DFT results

r2SCAN gives Y9Mg4Co (space group P63/mmc) a NN Y–Co separation of 2.73 Å, a shortest Mg–Mg bond length of 3.02 Å and a NN Y–Mg separation of 3.30 Å.

r2SCAN predicts that AgCrGeSe3 (space group Cmcm) has a magnetic moment per atom of 0.00 μB per atom.

r2SCAN+U predicts that Fe2InSnO6 (space group P1) has a calculated energy gap of 0.85 eV.

r2SCAN gives Ba4Zn3Ga5 (space group P-6m2) an average atomic basin volume of barium from Bader analysis of 30.3 Å³, an average atomic basin volume of zinc from Bader analysis of 25.5 Å³ and an average atomic basin volume of gallium from Bader analysis of 29.3 Å³.

r2SCAN gives Ni4IrPd (space group P4/mmm) a DOS at EF with SOC of 1.41 per eV per atom.

r2SCAN shifted to the HSE06 gap gives K4SnSb2F14 (space group P-1) a zero-frequency electronic refractive index of 1.52, an electronic contribution to the dielectric constant of 2.31, a real refractive index (589 nm) of 1.54, a Δn (long-wavelength limit) of 0.043, a birefringence (λ = 589 nm) of 0.046 and a Vd of 51.

r2SCAN predicts that UBN (space group Cmcm) has an imaginary dielectric function ε2 (interband only) at 0.5 eV of 33, an imaginary dielectric function ε2 (interband only) at 0.75 eV of 33, an imaginary dielectric function ε2 (interband only) at 1 eV of 31, an imaginary dielectric function ε2 (interband only) at 1.25 eV of 26, an imaginary dielectric function ε2 (interband only) at 1.5 eV of 21 and an imaginary dielectric function ε2 (interband only) at 2 eV of 19.

r2SCAN predicts that Y6PtO12 (space group R-3) has a NN Pt–O separation of 1.97 Å and a NN Y–O separation of 2.19 Å.

HSE06 predicts that Sr2PdNpO6 (space group C2/m) has a calculated Eg (direct) of 2.58 eV.

r2SCAN+rVV10 gives Ca3PbBr8 (space group P63mc) a ΔEf of -1.97 eV atom⁻¹.

r2SCAN gives MgIn2 (space group P2/m) a shortest In–In bond length of 3.16 Å and a NN Mg–In separation of 3.18 Å.

r2SCAN predicts that Ta2Si2O8(SO4) (space group Cc) has a ∂Eg/∂p of 26.2 meV/GPa, a calculated hydrostatic deformation potential of the gap (dE_g/dlnV) of -1.63 eV, a calculated hydrostatic deformation potential of the lowest direct gap (dE/d ln V) of -1.59 eV and a hydrostatic bulk modulus of 62.1 GPa.

r2SCAN+rVV10 predicts that Ca3Te2Se (space group P-3m1) has a G-modulus of 30.1 GPa, a Young's modulus of elasticity of 73.8 GPa, a Poisson's ratio (μ) of 0.23, a crystallographic density Dx of 4.22 g cm⁻³, a hydrostatic bulk modulus of 45.1 GPa and a universal anisotropy factor AU of 0.47.

r2SCAN gives NbIr2Cu (space group I4/mmm) an average atomic basin volume of niobium from Bader analysis of 11.5 Å³, an average atomic basin volume of iridium from Bader analysis of 17.8 Å³ and an average atomic basin volume of copper from Bader analysis of 10.7 Å³.

r2SCAN+rVV10 gives C13H11BrO2 (space group P21) an electron mass 2° off the ab-plane normal of 5.3 m_e, an electron effective mass along [010] of 14 m_e and an electron effective mass at 2° from the a axis of 24 m_e.

r2SCAN gives CsPb (space group I41/acd) a Cs 5p electron count per atom (filled states) of 6.0, a normalized first moment of the occupied Cs 5p projected density of states about the VBM of -10.20 eV, a Pb 6s electron count per atom (filled states) of 1.7, a normalized first moment of the occupied Pb 6s projected density of states about the VBM of -7.61 eV, a Pb 6p electron count per atom (filled states) of 2.9 and a normalized first moment of the occupied Pb 6p projected density of states about the VBM of -1.10 eV.